DFT results

Fe on Ga's site next to In on Ga's site in wurtzite GaN (P63mc) (charge +1, spin 2, about Cs symmetry, nucleus: Ga with 4 N at 1.93 to 1.96 Å, 3.22 Å from the atom with the most spin, mean of 2 alike) was studied in HSE06, where its ⁶⁹Ga quadrupole coupling constant equals 9.23 MHz, its electric field gradient asymmetry parameter equals 0.40, its spin-up minus spin-down electron count in the atom's Voronoi cell equals 0.012 electrons, its PAW-sphere s spin population of the atom equals 0.003 electrons, its spin-up minus spin-down p occupation in the atom's PAW sphere equals 0.007 electrons and its d contribution to the site's PAW-sphere spin magnetisation equals 0.003 electrons.